1. surface reaction CHC_ads → CH_ads + C_ads over Ir(100): rev-vdW-DF2 (remark: this method missed its lab check) forward barrier Ea,fwd, referenced to the adsorbed reactant 1.35 eV
2. splitting of adsorbed Rh(acac)(CO)2 into Rh(CH3C(O)CHC(CH2)O)(CO)2* and H* on Rh(211) with a preadsorbed O density of 7.9 per nm², 1.78 nm² cell, acac: acetylacetonate: r2SCAN+rVV10//rev-vdW-DF2 (remark: the same calculation in rev-vdW-DF2 missed its lab check on clean surfaces' barriers; the surface itself rearranges; the layer rearranges into a higher form than its reference, and a lower one may exist; the slab's lower magnetic state isn't used) forward barrier Ea,fwd, referenced to the adsorbed reactant 0.91 eV
3. the reaction Mo((CH3)3CN)2(N(CH3)2)2* → Mo((CH3)3CN)2(N(CH3)2)* + N(CH3)2* on Mo(321) precovered with 5.4 CH3 per nm², 1.67 nm² cell: optB88-vdW//rev-vdW-DF2 (remark: the same calculation in rev-vdW-DF2 missed its lab check on clean surfaces' barriers; the layer rearranges into a higher form than its reference, and a lower one may exist; an adsorbed state may be short-lived; the barrier may be far too high, as the path may not begin at the reactant's lowest pose; the saddle has no imaginary mode on a rigid slab; the search may have missed a lower arrangement of the layer) forward barrier Ea,fwd, referenced to the adsorbed reactant 0.81 eV
4. loss of one H atom from adsorbed N2H4 to the Ru(0001) surface, leaving NH2NH* and H*, at a CO precoverage of 9.8 per nm², 1.02 nm² surface supercell: optB88-vdW//rev-vdW-DF2 (remark: the same calculation in rev-vdW-DF2 missed its lab check on clean surfaces' barriers) forward barrier Ea,fwd, referenced to the adsorbed reactant 1.23 eV, Ea of the reverse step, with the products adsorbed apart as the reference 1.66 eV, change in apparent activation energy relative to the clean surface, both measured from the gas phase -0.21 eV